DFT results

Compound & Symmetry & Functional & Result \\
\hline
K5CuO2(CO3) & Aem2 & r2SCAN shifted to the HSE06 gap & calculated absorption onset energy minus bandgap 0.35 eV; absorption threshold for vertical transitions at α = 10 μm⁻¹ 4.20 eV; absorption coefficient at 589 nm from direct transitions 0.00 per μm; maximum theoretical PV efficiency for a 0.5-micrometer-thick absorber (direct absorption only) 3.6 % \\
Tl2CuPu3O12 & C2/m & HSE06 & calculated VBM–CBM gap 2.37 eV \\
Ti6Rh5Ga & Immm & r²SCAN & mean Bader basin volume V_Bader of Ti 10.0 Å³; mean Bader basin volume V_Bader of Rh 20.2 Å³; mean Bader basin volume V_Bader of Ga 17.1 Å³ \\
La4MgGa2 & R-3m & r²SCAN & La–Ga nearest-neighbor distance 3.12 Å; La–Mg nearest-neighbor distance 3.35 Å \\
CsAuF3 & C2/m & r²SCAN & hole effective mass along [001] 0.94 mₑ; hole effective mass along [010] 1.1 mₑ; hole effective mass along a* 5.3 mₑ \\
Ni(SO4)2 & R3 & r2SCAN+U & energy above hull (E_hull) 165 meV per atom; theoretical density 2.78 g/cc \\
Co2GaAl & Fm-3m & r²SCAN & volume 11.5 Å³/atom \\
SrPtCuGe2 & I-4m2 & r²SCAN & Cu–Ge nearest-neighbor distance 2.50 Å; Pt–Ge nearest-neighbor distance 2.50 Å; Sr–Ge nearest-neighbor distance 3.33 Å \\
LiPmSe2 & R-3m & r²SCAN & hole effective mass m_h* in the (001) plane 1.9 mₑ; hole effective mass along [001] 0.34 mₑ \\
Bi3AuO6 & Cmc2_1 & r²SCAN & volume 16.2 Å³/atom \\
Cs3Ti2Br9 & Cmc21 & r2SCAN+U+rVV10 & magnetization 0.050 T \\
Nb6VAl & Cmmm & r²SCAN & calculated VBM–CBM gap 0.00 eV \\
Cs2Na12Te7 & P-6 & r2SCAN+rVV10 & energy above hull (E_hull) 0.0 meV per atom; cohesive energy E_c 2.70 eV per atom; theoretical density 3.57 g/cc; energy of formation including the spin-orbit interaction -1.138 eV per atom \\
SrGeOsO6 & C2 & HSE06 & calculated E_g^dir 1.85 eV \\
SrLa2Te3 & Immm & r2SCAN+rVV10 & electron occupation of the 5d subshell per lanthanum atom 2.2; electron occupation of the 4f subshell per lanthanum atom 0.2; E_F-referenced center of mass of the occupied La 4f partial DOS -2.20 eV; electron occupation of the 5s subshell per tellurium atom 1.7; E_F-referenced center of mass of the occupied Te 5s partial DOS -12.21 eV; electron occupation of the 5p subshell per tellurium atom 4.7 \\
La3RuTe2 & I4/mmm & r2SCAN+rVV10 & color coordinate L* 63; a* 0.00; CIE 1976 b* coordinate -8; chroma in the CIE L*a*b* colour space 8 \\
TiV2As3 & Pmc2_1 & r²SCAN & electron occupation of the 3d subshell per titanium atom 2.9; E_F-referenced center of mass of the occupied Ti 3d partial DOS -2.13 eV; electron occupation of the 3d subshell per vanadium atom 3.9; E_F-referenced center of mass of the occupied V 3d partial DOS -1.86 eV; electron occupation of the 4s subshell per arsenic atom 1.6; E_F-referenced center of mass of the occupied As 4s partial DOS -11.39 eV \\
LaTiNi2Ge2 & P-3m1 & r²SCAN & single-crystal elastic constant C11 237 GPa; single-crystal elastic constant C12 93.7 GPa; single-crystal elastic constant C13 68.1 GPa; single-crystal elastic constant C33 173 GPa; single-crystal elastic constant C44 59.2 GPa; single-crystal elastic constant C14 20.3 GPa \\
Ni7Si3 & C2/m & r²SCAN & volume 10.6 Å³/atom \\
hydrazinium pentazolate ((N2H5)(N5)) & P2_1/c & r2SCAN+rVV10 & conduction-band effective mass 2.60 mₑ \\
CuGa5S8 & C2 & r²SCAN & mean Bader basin volume V_Bader of Cu 13.8 Å³; mean Bader basin volume V_Bader of Ga 12.6 Å³; mean Bader basin volume V_Bader of S 26.6 Å³ \\
Pd4B & I41/amd & r²SCAN & reflectivity for light of wavelength 450 nm 53 %; reflectivity for light of wavelength 550 nm 60 %; reflectivity for light of wavelength 633 nm 63 %; reflectivity for light of wavelength 650 nm 63 % \\
LaIrPdGe2 & P4/nmm & r²SCAN & shear elastic modulus 35.1 GPa; Young's modulus (Y) 97.1 GPa; Poisson's ratio ν 0.38; theoretical density 10.1 g/cc; bulk modulus (K) 137 GPa; universal elastic anisotropy (A_U) 1.4 \\
Li2PuSn3Se6 & C2/m & r2SCAN+rVV10 & valence-band hole effective mass at an angle of 13° to the reciprocal axis c* 0.72 mₑ; m_h* (13° from a) 1.1 mₑ; hole effective mass along [010] 2.2 mₑ \\
CsMgAuS2 & Cmme & r2SCAN+rVV10 shifted to the HSE06 gap & absorption threshold for vertical transitions at α = 1 μm⁻¹ 3.22 eV; calculated absorption onset energy minus bandgap 0.33 eV; absorption threshold for vertical transitions at α = 10 μm⁻¹ 3.97 eV; absorption coefficient at 589 nm from direct transitions 0.00 per μm; maximum theoretical PV efficiency for a 0.5-micrometer-thick absorber (direct absorption only) 3.2 % \\
Na3Ac2NpTe6 & C2/m & r2SCAN+rVV10 & energy above hull (E_hull) 5 meV per atom; cohesive energy E_c 4.13 eV per atom; theoretical density 6.01 g/cc; energy of formation including the spin-orbit interaction -1.518 eV per atom \\
Ra2PbTeO6 & Fm-3m & HSE06 & calculated E_g^dir 4.02 eV; calculated band gap with SOC 2.59 eV; calculated lowest direct energy gap with spin–orbit effects 3.85 eV \\
Y2GeSi2 & Immm & r²SCAN & bulk modulus K 83 GPa \\
Ti2CrCu & P4/mmm & r²SCAN & imaginary dielectric function ε_2 (interband only) at 0.5 eV 44; imaginary dielectric function ε_2 (interband only) at 0.75 eV 24; imaginary dielectric function ε_2 (interband only) at 1 eV 17; imaginary dielectric function ε_2 (interband only) at 1.25 eV 19; imaginary dielectric function ε_2 (interband only) at 1.5 eV 21; imaginary dielectric function ε_2 (interband only) at 2 eV 22 \\
Ca12Zn6Al & Im-3 & r²SCAN & formation enthalpy -0.17 eV per atom \\
Ti2PtIn & P4/mmm & r²SCAN & free-carrier plasma energy without interband screening 4.46 eV; unscreened plasma energy (minimum over polarisation directions) 3.42 eV; lowest-energy plasmon 13.13 eV; localized surface plasmon resonance quality factor −ε_1/ε_2 at 633 nm 0.00; solar-weighted absorptance of an optically thick sample 43 %; light transmittance τ_v of a 10 nm layer 29 % \\
K2NaCdCl5 & Cmc2_1 & r2SCAN+rVV10 & energy separation ΔE to the next valence band 0.00 eV \\